c-diindium trioxide, Ir dopant on an In site (Ir(In)), S₆ In site, charge state +1, 1 unpaired electron, phonon scattering by free carriers neglected, 1e20 cm⁻³ defects, 300 K, relaxation-time approximation
functional: r2SCAN + T-matrix and Boltzmann transport
remark: this method missed its lab check on dopants that give free carriers; the defect's scattering is probably a little low; leaves out scattering by the defect's spin or reorientation
phonon frequency at 50% cumulative lattice thermal conductivity: 1.5 THz
phonon mean free path (MFP) at which cumulative κ reaches 50% of the total: 120 nm

4H-carborundum, Ta interstitial (Taᵢ), 4H, q = +3, n_def = 1×10²⁰ cm⁻³, T = 300 K, RTA without phonon-carrier scattering
functional: HSE06 (partly with r2SCAN force constants) + T-matrix and Boltzmann transport
remark: the same calculation in r2SCAN missed its lab check on dopants that give free carriers; the defect's scattering is probably a little low; from a small supercell, whose images affect the defect strongly
phonon frequency at 50% cumulative lattice thermal conductivity: 2.1 THz
phonon mean free path (MFP) at which cumulative κ reaches 50% of the total: 910 nm

wurtzite zinc monoxide [#186], B dopant on an O site (B(O)), BTE-RTA, T = 300 K, n_def = 1 × 10^20 cm^-3, charge q = +3, B relaxed into a vacancy–B_i-like complex, phonon–electron scattering omitted
functional: HSE06 (partly with r2SCAN force constants) + T-matrix and Boltzmann transport
remark: the same calculation in r2SCAN missed its lab check on dopants that give free carriers; the defect's scattering is probably a little low; from a small supercell, whose images affect the defect strongly; the force constants are rough
phonon frequency at 50% cumulative lattice thermal conductivity: 1.4 THz
phonon mean free path (MFP) at which cumulative κ reaches 50% of the total: 130 nm